Calculated properties

HSE06 on r2SCAN+rVV10 geometries run on rock salt AlN with Zn on 25% of the cation sites and V on 12.5% of the cation sites, stress-free, one quasi-random Al30Zn12V6N48 cell (remark: this method missed its lab check) finished: calculated band gap (counting any defect levels) = 1.39 eV
r2SCAN+rVV10 run on HF at the mono-Cl-terminated Ge(111) surface, one Cl per topmost Ge, molecular adsorption, coverage 0.80 nm⁻² finished: Q_Bader(adsorbate), net = -0.02 e, VL shift upon adsorption = 0.48 eV
scalar-relativistic MP2 run on an isolated pair of neutral Cu and Hg atoms, lowest electronic state found, relative to the separate atoms (remark: not checked against measurements) finished: interaction energy at a separation of 1.4 Å = 31.36 eV, interaction energy at a separation of 1.5 Å = 19.81 eV, interaction energy at a separation of 1.6 Å = 12.34 eV, interaction energy at a separation of 1.8 Å = 4.439 eV, interaction energy at a separation of 2 Å = 1.247 eV, interaction energy at a separation of 2.2 Å = 0.062 eV
PBEsol run on Lu adatom on Al-terminated L12 Al3Lu(110), without reconstruction, thermodynamically most stable termination (remark: the same calculation in r2SCAN missed its lab check on pure metals' adatoms; its lowest form is Lu on Al's site plus Al adatom; this ideal face wouldn't be stable in equilibrium) finished: migration barrier perpendicular to [001] = 0.98 eV, activation energy for diffusion perpendicular to [001] (formation + migration), stoichiometric crystal at 300 °C = 1.83 eV, E_m across [001] (from the lowest metastable state on the path) = 0.94 eV
r²SCAN run on In2O3 in the amorphous phase, O atom (bonded to 3 In; 3.15 Å from the defect) at an O vacancy (charge +2; the missing O was bonded to 3 In; nearest metals In at 2.2 Å, In at 2.4 Å, In at 2.6 Å, In at 3.2 Å and In at 3.6 Å) (remark: such values missed their lab check; a learned potential made the glass) finished: ¹⁷O quadrupole coupling constant (C_Q) = 6.03 MHz, quadrupole asymmetry parameter η = 0.51
optB88-vdW//r2SCAN+rVV10 run on amorphous SiO2 with 4.1 OH per 100 Å² of surface, reaction O-H* + Hf(NMe2)4 → O-Hf(NMe2)3* + HNMe2 (Hf(NMe2)4 = tetrakis(dimethylamido)hafnium) at a full inhibitor layer of pivalic acid (bound by tBuCOOH + OH* → C5H9O2* + H2O; 2.8 per nm²), less one molecule per cell,, supercell area of 1.45 nm² (remark: not checked against measurements; from a constrained structure, not a true saddle; one patch of a glass that a learned potential made; the slab has a lower form; the true top may be higher) finished: apparent activation energy relative to the separated reactants = -0.94 eV, energy barrier with respect to the adsorbed state = 0.38 eV
r2SCAN on HSE06 geometries run on silicon, niobium interstitial, charge +2, spin 3/2, about Td symmetry, nucleus: Si with 4 Si at 2.35 to 2.36 Å, 4.54 Å from the atom with the most spin, mean of 12 alike (remark: sensitive to the k-mesh) finished: spin density integrated over the atom's Voronoi cell = 0.006 electrons
CCSD(T) with measured sublimation enthalpies run on reaction Ir(cod)Cp(g) + 5/4 CH3CH(CH3)OH(g) → Ir(s) + 13/8 cod(g) + 5/4 CH3C(CH2)OH(g), cod: 1,5-cyclooctadiene finished: reaction enthalpy at 298 K = 1.04 eV
LAK run on CaC2-type yttrium dicarbide, r²SCAN geometry finished: Fermi velocity averaged over the Fermi surface = 10.5 ×10⁵ m/s
HSE06 on r2SCAN geometries run on amorphous 1:4:1 indium-gallium-zinc oxide, O atom (bonded to 1 In and 2 Ga; 3.40 Å from the defect) at interstitial H (charge +1; as a hydroxyl; nearest metals Ga at 2.5 Å, Zn at 2.5 Å, In at 3.0 Å, Ga at 3.4 Å and In at 3.4 Å) (remark: such values missed their lab check; a learned potential made the glass) finished: ¹⁷O quadrupole coupling constant (C_Q) = 4.61 MHz
r2SCAN ΔSCF run on cubic yttrium oxide, antimony atom occupying an yttrium lattice site, charge -2, on the Y site with 6 O at 2.25 to 2.33 Å, atom: Sb with 3 O at 2.11 to 2.54 Å, part of the defect (remark: such values missed their lab check, which had only other elements) finished: Sb 3d core-level shift with respect to Sb_Y in the +2 charge state = -3.50 eV, initial-state term of ΔE_B(Sb 3d) (reference: Sb on the Y site, defect charge +2) = -3.23 eV, final-state contribution to the Sb 3d core-level shift relative to Sb on the Y site in charge state +2 = -0.27 eV
optB88-vdW//rev-vdW-DF2 run on NbCl5(g) + 13/4 SiH2Cl2(g) → NbSi2(s) + 5/4 SiCl4(g) + 13/2 HCl(g) (remark: this method missed its lab check, putting depositions too far uphill) finished: reaction energy from total electronic energies = 3.53 eV, reaction free energy at 200 °C with each gas at 1 bar = 1.60 eV, reaction free energy at 300 °C with each gas at 1 bar = 1.22 eV, reaction free energy at 400 °C with each gas at 1 bar = 0.84 eV
r2SCAN-D4//rev-vdW-DF2 run on Cr(acac)3 in the solid state, molecular solid crystallizing in P21/c, primitive cell containing 4 formula units (remark: the same calculation in rev-vdW-DF2 missed its lab check on differences between like compounds; melting and decomposition are ignored; this method overstates metal-organics' vapor pressures, on average over tenfold) finished: log10 VP (Pa, 25 °C) = -3.2, log10 VP (Pa, 75 °C) = 0.0, log10 VP (Pa, 125 °C) = 2.5, log10 VP (Pa, 175 °C) = 4.4, temperature for a sublimation pressure of 1 Torr = 390 K
r²SCAN run on amorphous 2:1:1 indium-gallium-zinc oxide, O atom (bonded to 1 In, 2 Ga and 1 Zn; 3.89 Å from the defect) at interstitial H (charge -1; as a hydroxyl; nearest metals In at 2.6 Å, In at 2.7 Å, Zn at 2.8 Å, Ga at 2.8 Å and Zn at 3.2 Å) (remark: not checked against measurements; a learned potential made the glass; it may ionize in a larger cell; metals trap two of the electrons, and in HSE06 such forms are almost never as stable as charge +1; without the cell's charged background, about 0.2 eV higher per unit of positive charge; with the core hole its sign may differ) finished: O 1s XPS binding energy shift (initial-state approximation) referenced to the mean of all O sites in the defect-free film = 0.49 eV, O 1s binding energy shift in the initial-state approximation, relative to the same atom without the defect = 0.04 eV
LAK on r2SCAN geometries run on amorphous In-Zn oxide (In:Zn = 5:1), Zn atom (bonded to 4 O; 3.73 Å from the defect) at an O vacancy holding two H (charge 0; as two H on metals; the missing O was bonded to 3 In; nearest metals In at 2.0 Å, In at 2.1 Å, In at 2.3 Å, In at 2.8 Å and In at 3.3 Å) (remark: such values missed their lab check; a learned potential made the glass) finished: ⁶⁷Zn NMR quadrupolar coupling parameter C_Q = -17.4 MHz
r2SCAN+rVV10 run on rearranged form of amorphous Si3N4 with F and NH, cell area 1.16 nm² (remark: one patch of a glass that a learned potential made) finished: highest occupied state of the slab's upper half relative to the vacuum level = -6.61 eV, E_LUMO − E_vac for the upper half of the slab = -2.17 eV
r2SCAN-D4/SMD//B3LYP-D4 run on Ge–Si oxidation reaction between HO2⁻ and the GeH2(SiH3)–SiH3 molecular cluster model of SiGe in aqueous solution, 1 further explicit water, etchant at 1 mol/L, multistep oxidation (remark: this method missed its lab check; with so few waters the separated reactants lie too high, so the etchant seems too reactive) finished: Gibbs free energy of the reactant complex relative to the separated reactants at 25 °C = 25.8 kJ mol⁻¹, relative Gibbs energy of TS1 (Si-O formation, 25 °C, separated reactants taken as zero) = 28.6 kJ mol⁻¹, ΔG (separated reactants → intermediate, bond uncleaved, T = 25 °C) = -4.4 kJ mol⁻¹, Gibbs energy of the second transition state relative to the separated reactants (Ge-O forms, Ge-Si breaks and O-O breaks, 25 °C) = -2.5 kJ/mol, Gibbs free energy change from the separated reactants to the product complex at 25 °C = -414.5 kJ mol⁻¹
harmonic transition-state theory on RPBE//rev-vdW-DF2 run on the reaction MoO2(CH3)Cl* → MoO2Cl* + CH3* on Mo(110) (remark: the barrier may be too low, as DFT didn't follow the whole path) finished: log10 of the forward rate constant in s⁻¹ at 200 °C = 8.9, log10 of the forward rate constant in s⁻¹ at 300 °C = 9.6, log10 of the forward rate constant in s⁻¹ at 400 °C = 10.1, log10 of the reverse rate constant in s⁻¹ at 300 °C, per site at unit coverages = 5.3
ωB97M-V/C-PCM//B3LYP-D4 run on the aqueous cleavage of the Si-O bond of Si(OH)2(O⁻)-OSiH3 (a cluster model of SiO2 in an alkali) by HF2⁻, 3 further explicit waters, etchant at 1 mol/L, associative path (remark: this method missed its lab check; continuum solvation is poor at so high a charge) finished: Δ‡G at 25 °C (greatest increase from the reactants or any preceding local minimum) = 57.6 kJ mol⁻¹, decadic logarithm of the Eyring–Polanyi rate per bond in s⁻¹ at 25 °C with etchant at 1 mol dm⁻³ = 2.7
a collision-limit estimate on PBE0-D3(BJ) run on gas-phase reaction Sn(OtBu)2 → Sn(OtBu) + OtBu (remark: not checked against measurements) finished: log10 of the upper limit to the high-pressure-limit rate constant (s⁻¹) at 200 °C = -16.7, log10 of the upper limit to the high-pressure-limit rate constant (s⁻¹) at 300 °C = -10.2, log10 of the upper limit to the high-pressure-limit rate constant (s⁻¹) at 400 °C = -5.7
r²SCAN run on amorphous InGaZnO4, O atom (bonded to 1 In and 3 Zn; 3.91 Å from the defect) at interstitial H (charge -1; as a hydroxyl; nearest metals Zn at 2.2 Å, Zn at 2.3 Å, Ga at 2.4 Å, In at 2.7 Å and In at 3.0 Å) (remark: such values missed their lab check; a learned potential made the glass; it may ionize in a larger cell; metals trap two of the electrons, and in HSE06 such forms are almost never as stable as charge +1; includes a lasting rearrangement of the glass) finished: ¹⁷O quadrupole coupling constant (C_Q) = -3.73 MHz, quadrupole asymmetry parameter η = 0.38
ωB97X-D3(BJ) run on gaseous In(NCO)⁺, doublet, cation of: (isocyanato)indium finished: Hirshfeld atomic charge of In = 0.82 e, Hirshfeld charge on the isocyanato ligand = 0.17 e, In Hirshfeld spin population = 0.01, Hirshfeld spin population on the isocyanato ligand = 0.99
RPBE//rev-vdW-DF2 run on CH2CHCCH(ads) → CHCHCCH(ads) + H(ads) on Al-terminated θ-phase CuAl2(001) finished: activation energy from the adsorbed reactant = 0.97 eV, energy of the activated complex relative to the reactant in the gas phase = -0.83 eV
r²SCAN run on Al3YN4 (space group Cm), tungsten atom occupying an yttrium lattice site, atomically ordered alloy (remark: the spin is unsure) finished: μ_W in the PAW sphere at defect charge state q = 0 = 0.80 μ_B